DFT results

ωB97M-V//r2SCAN+rVV10 predicts that CO2/Si(100)-(2×1)-F (one F bonded to each dimer atom) (coverage 0.85 per nm², reacted: 1 of its O on 1 Si, its C on 1 Si, inserted into a surface bond, and in the surface 1 Si-Si bond opened) (remark: not checked against measurements; other products may be lower) has an energy change on reactive adsorption of the gas-phase molecule (negative if exothermic) of -0.70 eV.

PBEsol on HSE06 geometries predicts that nickel at the zirconium position (NiZr) in monoclinic zirconium dioxide (charge +2, spin 1, about C1 symmetry, nucleus: Ni with 6 O at 1.84 to 2.00 Å, part of the defect, 1.92 Å from the atom with the most spin) (remark: not checked against measurements; a lower, rearranged state exists) has a NQCC of ⁶¹Ni of 5.13 MHz.

r2SCAN+rVV10 predicts that the reaction O-H* + O-Sb(NMe2)2* → (O)2Sb(NMe2)* + HNMe2 (later ligand exchange; following O-H* + Sb(NMe2)3 → O-Sb(NMe2)2* + HNMe2; the grafted Sb is bonded to one O of the surface) on amorphous SiO2 with 4.1 OH per nm² (1.45 nm² cell) (remark: this method missed its lab check on barriers; may be largely strain; one patch of a glass that a learned potential made) has an activation energy of 0.22 eV, an energy barrier of the reverse surface reaction, from adsorbed products of 0.25 eV and a max(Ej − Ei) over all states i and later states j of the reaction path, including the desorbed state of 0.85 eV.

optB88-vdW//rev-vdW-DF2 predicts that SiCl3CH3(a) → CH3(a) + SiCl3(a) at the Si-terminated Mo5Si3(110) surface (remark: not checked against measurements) has a reaction energy at infinite separation of the adsorbed species of -0.55 eV.

r²SCAN predicts that interstitial B at the coincidence interface of Al3Sc(111) with Si-terminated 3C-SiC(111) (one solute atom per 1.16 nm², matched at 4:13 surface cells, rotated by 13.9°, SiC strained by 4.1% and 4.1%) (remark: this method missed its lab check; an idealized interface, with no sites tried inside the SiC; the conductor would break within itself first; includes a transfer of charge that parted faces wouldn't have) has a Rice-Wang ΔW_sep per solute, solute retained on the cleaved SiC surface (< 0 embrittling) of -0.92 eV and a ΔW_sep/A, solute on the SiC fracture surface of -0.13 J/m2.

RPBE//rev-vdW-DF2 gives the surface step NH3* + Br* → NH2* + HBr* on the Si/Ti-terminated (131) surface of C54 TiSi2, indexed with a < b < c a reaction barrier referenced to the separately adsorbed reactants of 2.35 eV.

HSE06 on r2SCAN geometries predicts that an O atom (bonded to 1 Ga and 3 Zn; to 1 Ga and 2 Zn without the defect; 2.78 Å from the defect) at interstitial H (charge -1; as H on metal; nearest metals Ga at 1.7 Å, Zn at 1.7 Å, Ga at 2.6 Å, Zn at 2.9 Å and Zn at 3.3 Å) in amorphous Ga-Zn-O with Ga:Zn = 1:2 (remark: such values missed their lab check; a learned potential made the glass; usually not the lowest form at this charge) has a C_Q(¹⁷O) of 3.84 MHz.

r2SCAN+rVV10 predicts that C2H5OH adsorbed on bare Ru(10-10) (undissociated, 1.09 molecules/nm²) has a surface preparation energy (distortion to the adsorption geometry) of 0.02 eV, an adsorbate contribution to the deformation energy of 0.08 eV, an E_int between the deformed adsorbate and surface of -1.34 eV and an E_ads,nl (nonlocal dispersion part of the adsorption energy) of -0.35 eV.

r2SCAN on HSE06 geometries predicts that vanadium at the hafnium position in hafnon (hafnium orthosilicate) (charge 0, spin 1/2, about D2d symmetry, nucleus: O with 1 Si at 1.63 Å, 1 Hf at 2.11 Å and 1 V at 2.17 Å, 2.17 Å from the atom with the most spin, mean of 4 alike) (remark: in a test radical the isotropic part was over 25% off the all-electron value) has a ¹⁷O isotropic hyperfine coupling constant of 6.72 MHz and an anisotropic ¹⁷O hyperfine coupling constant b (A∥ = a + 2b) of 4.25 MHz.

RPBE on r2SCAN geometries predicts that migration of the osmium interstitial in niobium disilicide (space group P6_222, No. 180) (remark: not checked against measurements) has a migration barrier Em (∥ [001]) of 1.75 eV, a migration energy for three-dimensional diffusion of 1.88 eV and a highest saddle-point energy along the Os diffusion path relative to bulk Os of 4.71 eV.

harmonic transition-state theory on r2SCAN+rVV10//rev-vdW-DF2 gives the reaction Ru(C6H6)(chd)* → Ru(C6H6)* + chd* on Al-terminated RuAl(100) precovered with 22.3 Ru per nm² (1.61 nm² cell, chd: 1,3-cyclohexadiene) (remark: the same calculation in rev-vdW-DF2 missed its lab check on clean surfaces' barriers; the search may have missed a lower arrangement of the layer; no saddle, and the path may rise further; may be too fast, as any rise to the separated fragments isn't counted) a common logarithm of the reaction probability per molecule striking the surface from the gas at 300 °C of 0.0.

r2SCAN molecular dynamics predicts that the recoil ejection of Ga from the surface of bare GaP(110) (kick along the outward normal to the Ga atom, which has 3 Ga-P bonds to the surface and lies 0.60 Å below the highest atom, 1.25 nm² cell at 0 K, one trajectory after a recoil of 7.103 eV) has a height of the Ga atom above its initial position at 13.39 fs of 0.58 Å, a height of the Ga atom above its initial position at 24.66 fs of 1.02 Å, a height of the Ga atom above its initial position at 40.1 fs of 1.56 Å, a height of the Ga atom above its initial position at 54.31 fs of 2.00 Å, a height of the Ga atom above its initial position at 72.34 fs of 2.54 Å and a height of the Ga atom above its initial position at 91.89 fs of 3.08 Å.

PBE0-D3(BJ)//ωB97X-D3(BJ) predicts that the product complex of the gas-phase protolysis InF2I + HI → InFI2 + HF (singlet) (remark: not checked against measurements) has an enthalpy relative to the separated reactants at 298 K of -144.5 kJ/mol.

ωB97X-D3(BJ) gives the transition state of the gas-phase protolysis Hf(N(CH3)2)3Cp + HI → Hf(N(CH3)2)3I + CpH (singlet reaction channel) an absolute frequency of the imaginary mode of 44 cm^-1 and a Hirshfeld charge of the first reactant fragment of 0.62 e.

HISS predicts that an O vacancy near the interface of Al2O3 on Al0.25Ga0.75N(0001) (3.1 Å into the amorphous Al2O3 from interface 1, the Ga face, (0001), of Al0.25Ga0.75N against Al2O3, at a site bonded to 3 Al) (remark: one site in one model; a metastable level in HSE06; not converged with the cell's size; a lower structure may be missing; the same calculation in HSE06 missed its lab check) has a +2/+1 trap level above the Al0.25Ga0.75N valence band edge of 3.84 eV.

HSE predicts that a sulfur–oxygen defect pair (SC–OC) in 4H-silicon carbide (charge-state-specific ground-state geometry) (remark: not checked against measurements) has a change in defect formation energy at -1.5% volumetric strain under hydrostatic deformation, charge state +1, Fermi level at the VBM of 248 meV, a change in defect formation energy at +1.5% volumetric strain under hydrostatic deformation, charge state +1, Fermi level at the VBM of -244 meV, a change in defect formation energy at -2% biaxial strain in the (001) plane for charge state +1, with the Fermi level at the VBM of 658 meV, a change in defect formation energy at -1% strain under uniaxial stress along [100] for charge state +1, most favorable orientation, Fermi level at the VBM of 100 meV and a change in defect formation energy at +1% strain under uniaxial stress along [100] for charge state +1, most favorable orientation, Fermi level at the VBM of -210 meV.

HSE06 ΔSCF on r2SCAN+rVV10 geometries gives a surface Ga atom (bonded to 2 O and 2 F, and to 2 Cl of the adsorbate; 0.9 Å below the adsorbate-free surface's top heavy atom) beside reacted HfCl4 (split into Cl3Hf (on F and Ga) and Cl (on Ga)) on fluorinated β-phase Ga2O3(010) with terminal and bridging F densities of 2.9 and 8.7 per nm² (adsorption density 0.73 nm⁻²) (remark: its lab check passed, but had no case like this; the surface is metastable, as it has a lower form; other products may be lower) a XPS chemical shift of Ga 2p3/2 from the substrate component of 0.81 eV.

r2SCAN + T-matrix and Boltzmann transport gives Mo on Al's site in wurtzite AlN (space group P63mc) (charge -1, 4 unpaired electrons, no free-carrier scattering, 1e20 defects/cm³, 300 K, relaxation-time approximation) (remark: this method missed its lab check on dopants that give free carriers; the defect's scattering is probably a little low; leaves out scattering by the defect's spin or reorientation; rough, as an atom is too loosely held to be harmonic) a phonon frequency at 50% cumulative lattice thermal conductivity of 6.7 THz and a phonon mean free path at 50% cumulative thermal conductivity of 50 nm.

optB86b-vdW on r2SCAN geometries predicts that copper impurity atoms dissolved in platinum dialuminide (space group Fm-3m, No. 225) (chemical potentials bounded by the elemental phases or spontaneous vacancy formation, competing compounds not considered) (remark: the same calculation in r2SCAN missed its lab check) has an equilibrium Ea for Al-vacancy-assisted diffusion from the ground-state site, Pt-rich of 1.88 eV and an equilibrium Ea for Al-vacancy-assisted diffusion from the ground-state site, Al-rich of 5.15 eV.

r2SCAN molecular dynamics predicts that one impact of a neutral 25 eV F atom on single layer of MoS2 (along the surface normal, aim point offset 0.1 Å from the uppermost Mo atom, line of flight 1.77 Å from a top-layer S and 1.80 Å from a second top-layer S, substrate at 0 K, depths positive below the host's highest atom, negative above) (remark: one trajectory, not a mean) has a change in potential energy ΔU at t = 0.6 fs of -0.47 eV, a change in potential energy ΔU at t = 4.5 fs of -0.57 eV, a change in potential energy ΔU at t = 8.4 fs of -0.34 eV, a change in potential energy ΔU at t = 12.4 fs of 1.65 eV, a change in potential energy ΔU at t = 16.6 fs of 5.56 eV and a change in potential energy ΔU at t = 22.2 fs of 19.57 eV.

r²SCAN predicts that an interstitial argon atom (Ar_i) in palladium (space group Fm-3m, No. 225) (alternative low site, Ar in a 6-fold Pd environment, host Pd displaced, 1.38 Å from the nearest perfect-lattice Pd site) (remark: run without spin, though r2SCAN would give the crystal moments) has a minimum Ar-Pd distance of 2.22 Å.

transition-state theory on rev-vdW-DF2//r2SCAN+rVV10 predicts that the reaction Al(CH3)3(g) → Al(CH3)2* + CH3* (dissociative adsorption) at two atoms of one trimer (bare As and bare As) on clean InAs(111)B-2×2 (1.92 nm² cell) (remark: r2SCAN+rVV10 missed its lab check on barriers) has a lg(r/s⁻¹) per free surface site, gas → TS, 1 Torr, 400 °C of -5.1, a lg(r/s⁻¹) per free surface site, gas → TS, 1 Torr, 550 °C of -4.1, a lg(r/s⁻¹) per free surface site, gas → TS, 1 Torr, 700 °C of -3.4, a base-10 logarithm of the rate constant (s⁻¹) at 400 °C, with the adsorbed state as the initial state of 3.1, a base-10 logarithm of the rate constant (s⁻¹) at 550 °C, with the adsorbed state as the initial state of 4.8 and a base-10 logarithm of the rate constant (s⁻¹) at 700 °C, with the adsorbed state as the initial state of 6.0.

optB86b-vdW on r2SCAN geometries predicts that silver at the aluminum position (AgAl) in OsAl intermetallic (space group Pm-3m, No. 221) (remark: not checked against measurements) has a defect formation energy of dissolved Ag, chemical potentials fixed by bulk Ag and bulk Al of 3.37 eV.

r2SCAN+rVV10 gives one NH3 molecule on a free-standing h-BN monolayer with a pore of four hexagons fused like pyrene (16 atoms removed), each of the 10 pore-edge atoms saturated by one H (the relaxed defect's two sides differ, and one is called the upper, in its physisorption well on the upper side on the way in) a maximum displacement of the membrane atoms of 0.50 Å and a total magnetization of 0.00 Bohr magnetons.

ωB97M-V/C-PCM//B3LYP-D4 gives Si–Si bond cleavage in SiH2(OH)-SiH3 (a cluster model of silicon) via acid hydrolysis with aqueous H3O⁺ (associative alternative to the lowest reaction path identified, at 1 M etchant with 3 more explicit waters) (remark: this method missed its lab check; probably too high, as the hydronium must stay beside the bond) an activation free energy at 25 °C (largest rise from the reactants or any earlier minimum) of 176.6 kJ/mol.

ωB97M-V/SMD//B3LYP-D4 gives aqueous OH⁻ etching of the Si–Si bond in SiF3-SiH2PH2, a cluster model of P-doped Si (with 3 extra explicit water molecules and 1 M etchant, via an associative route) (remark: this method missed its lab check; no saddle was found, so a constrained structure stands in for it) an electronic energy of the first transition state (Si–O bond formation with hydrogen transfer) with respect to the isolated reactants of -27.4 kJ/mol.

ωB97M-V/C-PCM//B3LYP-D4 predicts that the aqueous-phase reaction Si(OSiH3)3-OH + H2O (+ NH4⁺) breaking the Si-O bond (cluster model of SiO2) (with 3 extra explicit water molecules and 1 M etchant, via an associative route) (remark: this method missed its lab check; in ωB97M-V/SMD it lies below a neighboring minimum, so is no barrier from that side) has a ΔG(separated reactants → TS2) for Si–O bond cleavage with transfer of hydrogen at 25 °C of 94.9 kJ/mol.

PW6B95-D3(BJ)//ωB97X-D3(BJ) predicts that the ligand-exchange pathway from NbBr5 + BCl3 to NbBr4Cl + BBrCl2 in the gas phase (remark: not checked against measurements) has an enthalpy change from reactants to products at 298 K of 13.6 kJ/mol.

r²SCAN predicts that the Pt-C pair (Pt on Ni's site and C off-centre on a vacant Ni site) in NiSi (space group Pnma) (MnP type structure, 96-site supercell, 3.28 Å apart, on lattice sites 2.65 Å apart, sharing 1 host neighbour, C beside 4 Si and 1 Ni) has a change in relaxation volume upon pair formation of 0.2 Å^3, a largest shift in position of any host atom of 0.63 Å, a Pt Bader charge of -1.72 e, a minimum Pt-Si distance of 2.33 Å, a distance of the platinum atom from its nominal lattice position of 0.06 Å and a C Bader charge of -2.52 e.

r2SCAN+rVV10 gives an interstitial manganese atom (Mn_i) in α-stannous oxide a shortest Mn–O separation, defect charge +1 of 1.88 Å.

harmonic transition-state theory on RPBE//rev-vdW-DF2 gives the reaction Ti(CH3)CpCl2* → TiCpCl2* + CH3* on Al-terminated Al3Ti(110) a log10 of the rate constant of the forward reaction in s⁻¹ at 300 °C of 9.5, a log10 of the rate constant of the forward reaction in s⁻¹ at 400 °C of 10.3 and a log10 of the reverse rate constant in s⁻¹ at 300 °C, per site at unit coverages of -0.5.

r2SCAN ΔSCF on r2SCAN+rVV10 geometries gives a surface Co atom (bonded to 9 Co, and to N of the adsorbate; 0.1 Å above the adsorbate-free surface's top heavy atom; one of 3 alike) beside the adsorbed product of the step NMe2* → NMe* + CH3* (earlier: NMe2 is adsorbed alone) on pristine Co(0001) (adsorption density 1.19 nm⁻²) (remark: its lab check passed, but had no case like this; its calibration, in a metal, may not carry over; the product may have lower forms; about the mean of a spin-split line) a Co 2p3/2 core-level binding energy (CLBE, Fermi-level reference, aligned to one measured peak) of 778.43 eV.